Computed values

r2SCAN+U run on CaGe₂VO₆ (space group C2/c, #15) finished: theoretical bandgap energy = 0.8 eV